Simulation summary

PBEsol+DMFT gives Co2PtNi2Al5(101) (#123) (5.5 Å thin film) a largest lasting moment of a d shell in the paramagnet of 0.979 μB, a largest instantaneous moment of a d shell of 1.589 μB and a mass enhancement of the quasiparticles of 2.053.
DFT (PBEsol) gives cupric oxide(100) (#87) (3.4 Å thin film) a density of states within about 0.2 eV of the Fermi level of 0.622 states/eV per atom.
DFT-LDA gives ZnPb3Se4 (#221) (remark: doubtful) a density of states within about 0.4 eV of the Fermi level of 0.190 states/eV per atom.
HSE06 hybrid DFT predicts that I_Te in Ir2AuTe4 (#227) (sublattice concentration 1/32) has a density of states within about 0.4 eV of the Fermi level of 0.300 states/eV per atom.